Calculations on Rh2CuZn8 in Immm with DFT-r2SCAN yield a reflectance (450 nm) of 51 %, a reflectance (550 nm) of 60 %, a reflectance (633 nm) of 65 % and a reflectance (650 nm) of 66 %.

With DFT-r2SCAN, we obtain for BaZn2AlSn in I4mm, No. 107 a reflectance (450 nm) of 55 %, a reflectance (550 nm) of 56 %, a reflectance (633 nm) of 51 % and a reflectance (650 nm) of 51 %.

With DFT-r2SCAN, we obtain for LuCoC2 in Amm2, No. 38 a reflectance (450 nm) of 38 %, a reflectance (550 nm) of 35 %, a reflectance (633 nm) of 39 % and a reflectance (650 nm) of 38 %.

Calculations on HfTiMoZn in P4mm with DFT-r2SCAN yield a reflectance (450 nm) of 52 %, a reflectance (550 nm) of 47 %, a reflectance (633 nm) of 48 % and a reflectance (650 nm) of 50 %.

With DFT-r2SCAN, we obtain for Au5In2Ge in P1 a reflectance (450 nm) of 71 %, a reflectance (550 nm) of 76 %, a reflectance (633 nm) of 78 % and a reflectance (650 nm) of 79 %.

With DFT-r2SCAN, we obtain for Sc8Ru2Pt in Imm2, No. 44 a reflectance (450 nm) of 46 %, a reflectance (550 nm) of 48 %, a reflectance (633 nm) of 51 % and a reflectance (650 nm) of 51 %.

Calculations on Ti3NbC2P2 in P3m1, No. 156 with DFT-r2SCAN yield a reflectance (450 nm) of 47 %, a reflectance (550 nm) of 48 %, a reflectance (633 nm) of 48 % and a reflectance (650 nm) of 48 %.

Calculations on CaBi2 in I4_1/amd, No. 141 with r2SCAN+rVV10 yield a reflectance (450 nm) of 56 %, a reflectance (550 nm) of 62 %, a reflectance (633 nm) of 64 % and a reflectance (650 nm) of 63 %.

With DFT-r2SCAN, we obtain for Mg5Pd2In5 in C2/m, No. 12 a reflectance (450 nm) of 73 %, a reflectance (550 nm) of 76 %, a reflectance (633 nm) of 77 % and a reflectance (650 nm) of 77 %.

Calculations on SbTe3 in P4/mmm, No. 123 with r2SCAN+rVV10 yield a reflectance (450 nm) of 93 %, a reflectance (550 nm) of 94 %, a reflectance (633 nm) of 95 % and a reflectance (650 nm) of 95 %.

Calculations on Ba3In2Ga2Ge4 in P-3m1, No. 164 with DFT-r2SCAN yield a reflectance (450 nm) of 44 %, a reflectance (550 nm) of 43 %, a reflectance (633 nm) of 42 % and a reflectance (650 nm) of 43 %.

With r2SCAN+rVV10, we obtain for PdInTe4 in C2/m a reflectance (450 nm) of 59 %, a reflectance (550 nm) of 64 %, a reflectance (633 nm) of 67 % and a reflectance (650 nm) of 68 %.

With DFT-r2SCAN, we obtain for Hf4AuC2Bi in P-6m2, No. 187 a reflectance (450 nm) of 40 %, a reflectance (550 nm) of 55 %, a reflectance (633 nm) of 55 % and a reflectance (650 nm) of 55 %.

With DFT-r2SCAN, we obtain for TiNb3In2C2 in P3m1, No. 156 a reflectance (450 nm) of 51 %, a reflectance (550 nm) of 48 %, a reflectance (633 nm) of 47 % and a reflectance (650 nm) of 47 %.

With DFT-r2SCAN, we obtain for HfIn in P4/mmm a reflectance (450 nm) of 45 %, a reflectance (550 nm) of 48 %, a reflectance (633 nm) of 49 % and a reflectance (650 nm) of 49 %.

Calculations on La8P3OSe4 in R-3m, No. 166 with r2SCAN+rVV10 yield a reflectance (450 nm) of 24 %, a reflectance (550 nm) of 16 %, a reflectance (633 nm) of 8 % and a reflectance (650 nm) of 8 %.

Calculations on La2InSi2 in P4/mbm with DFT-r2SCAN yield a reflectance (450 nm) of 48 %, a reflectance (550 nm) of 56 %, a reflectance (633 nm) of 55 % and a reflectance (650 nm) of 54 %.

Calculations on SrPt2Zn9 in I4_1/amd, No. 141 with DFT-r2SCAN yield a reflectance (450 nm) of 56 %, a reflectance (550 nm) of 63 %, a reflectance (633 nm) of 68 % and a reflectance (650 nm) of 68 %.

Calculations on Y8Ge3CTe4 in R-3m, No. 166 with r2SCAN+rVV10 yield a reflectance (450 nm) of 34 %, a reflectance (550 nm) of 34 %, a reflectance (633 nm) of 38 % and a reflectance (650 nm) of 38 %.

Calculations on Ba4TiNb3O12 in Im-3m with r2SCAN+U yield a reflectance (450 nm) of 10 %, a reflectance (550 nm) of 2 %, a reflectance (633 nm) of 4 % and a reflectance (650 nm) of 13 %.

With DFT-r2SCAN, we obtain for Pd5Bi3 in Cmcm, No. 63 a reflectance (450 nm) of 56 %, a reflectance (550 nm) of 58 %, a reflectance (633 nm) of 62 % and a reflectance (650 nm) of 63 %.

With DFT-r2SCAN, we obtain for YIrPdSi2 in I-4m2, No. 119 a reflectance (450 nm) of 45 %, a reflectance (550 nm) of 54 %, a reflectance (633 nm) of 56 % and a reflectance (650 nm) of 58 %.

With DFT-r2SCAN, we obtain for Pd2Ag3Au4 in C2/m a reflectance (450 nm) of 53 %, a reflectance (550 nm) of 59 %, a reflectance (633 nm) of 63 % and a reflectance (650 nm) of 64 %.

With DFT-r2SCAN, we obtain for Sc4MgAu5 in P4/mmm, No. 123 a reflectance (450 nm) of 33 %, a reflectance (550 nm) of 45 %, a reflectance (633 nm) of 58 % and a reflectance (650 nm) of 60 %.

With DFT-r2SCAN, we obtain for ScTi2Ru3 in P4/mmm, No. 123 a reflectance (450 nm) of 59 %, a reflectance (550 nm) of 54 %, a reflectance (633 nm) of 59 % and a reflectance (650 nm) of 59 %.

With DFT-r2SCAN, we obtain for Ca2MgAg in Amm2, No. 38 a reflectance (450 nm) of 75 %, a reflectance (550 nm) of 78 %, a reflectance (633 nm) of 81 % and a reflectance (650 nm) of 81 %.

Calculations on Nb3GeC2 in P63/mmc with DFT-r2SCAN yield a reflectance (450 nm) of 51 %, a reflectance (550 nm) of 59 %, a reflectance (633 nm) of 58 % and a reflectance (650 nm) of 59 %.

Calculations on Mg2Pt2In in Immm, No. 71 with DFT-r2SCAN yield a reflectance (450 nm) of 40 %, a reflectance (550 nm) of 46 %, a reflectance (633 nm) of 54 % and a reflectance (650 nm) of 57 %.

Calculations on Ta3Nb2W3 in Immm with DFT-r2SCAN yield a reflectance (450 nm) of 53 %, a reflectance (550 nm) of 54 %, a reflectance (633 nm) of 57 % and a reflectance (650 nm) of 57 %.

With DFT-r2SCAN, we obtain for TaNb3Mo8 in Immm a reflectance (450 nm) of 60 %, a reflectance (550 nm) of 55 %, a reflectance (633 nm) of 58 % and a reflectance (650 nm) of 59 %.

With DFT-r2SCAN, we obtain for CuAgZn5 in P4/mmm, No. 123 a reflectance (450 nm) of 66 %, a reflectance (550 nm) of 62 %, a reflectance (633 nm) of 81 % and a reflectance (650 nm) of 84 %.

Calculations on Hf3Au4Si2 in P-62m, No. 189 with DFT-r2SCAN yield a reflectance (450 nm) of 56 %, a reflectance (550 nm) of 49 %, a reflectance (633 nm) of 48 % and a reflectance (650 nm) of 48 %.